First-principles data

Q: What does r²SCAN give for Au5Pd6V [Immm, no. 71]?
A: The average Bader charge of V is 1.34 e, the average Bader charge of Pd is -0.06 e and the average Bader charge of Au is -0.19 e.